Calculated properties

interstitial H near the interface of Si3N4 on the polar faces of GaN (4.7 Å into the amorphous Si3N4 from interface 2, the N face, (000-1), of GaN against Si3N4, bonded to 1 N at charge +1, bonded to 1 Si at charge -1) was studied in TASK (remark: one site in one model; shallow levels aren't counted), where its stable charge with the Fermi level at the VBM of GaN equals 1 e and its stable charge with the Fermi level at the CBM of GaN equals -1 e.